DFT results

Task: estimate the DFT-r2SCAN result for the (10-10) face of AgErPb (P-62m, No. 189).
Answer: surface energy 1.1 J/m²

Q: What does DFT-r2SCAN give for the (111) face of Cu₂InZr₂ (P4₂/mnm, No. 136)?
A: The surface energy is 1.8 J/m².

Q: What does DFT-r2SCAN give for InW₂ (P-3m1, No. 164)?
A: The density is 15.55 g/cm³, the energy above competing phases is 467 meV/atom, the cohesive energy is 5.65 eV/atom and the states at Fermi level is 0.56 per eV per atom.

Q: What does the study of a defect (r2SCAN, against HSE06's band edges) give for an Ag interstitial defect in BaO₄Sn₃ (P-62c, No. 190)?
A: The defect's formation energy in mid-gap, under the growth that favours it is 1.28 eV and the interstitial's formation energy in mid-gap, from its element is 1.28 eV.

Q: What does DFT-r2SCAN give for AlNi₂Si (P2₁, No. 4)?
A: The shear modulus is 81 GPa and the Young's modulus is 212 GPa.

As measured, Cu3SbS4 (famatinite, I-42m) has a band gap of 0.74 eV (298 K).
Q: What does DFT-HSE06 give for Cu3SbS4 (Pmn21)?
A: The theoretical band gap is 0.5 eV.

Q: What does DFT-HSE06 give for Na16Pt7SnH16F64 (C2/m)?
A: The theoretical band gap with spin-orbit coupling is 4.59 eV.

Task: estimate the DFT-PBEsol result for Li5As4 (C2/m).
Answer: shear modulus 20 GPa and Young's modulus 50 GPa

Task: estimate the r2SCAN+rVV10 result for InLiSe₄Si (I-4, No. 82).
Answer: bulk modulus 32 GPa

Task: estimate the DFT-HSE06 result for Ba₃O₈Ta₂ (I4₁/a, No. 88).
Answer: volume 16 Å³ per atom

Q: What does DFT-r2SCAN give for Ag₂GeTe₄Tl₂ (Ibam, No. 72)?
A: The density is 6.97 g/cm³, the energy above competing phases is 16 meV/atom and the cohesive energy is 2.74 eV/atom.

Q: What does r2SCAN+rVV10 give for NdBrF2 (R-3m) (remark: 4f moments left out)?
A: The net magnetic moment is 0.0 μB per atom.

Task: estimate the DFT-r2SCAN result for the (0001) surface of Ba2SrWO6 (R-3).
Answer: surface energy 1.0 J/m²

Q: What does HSE06+D3 give for AgCd2InS4 (Cm)?
A: The theoretical least direct gap is 1.33 eV, the theoretical band gap with spin-orbit coupling is 1.32 eV, the density is 4.95 g/cm³ and the energy above competing phases is 26 meV/atom.

Task: estimate the DFT-r2SCAN result for La3Pd3Cu2 (P-62m).
Answer: bulk modulus 79 GPa

Q: What does r2SCAN0 give for O₁₆SrVZr₇ (P1, No. 1)?
A: The formation energy is -3.7 eV per atom.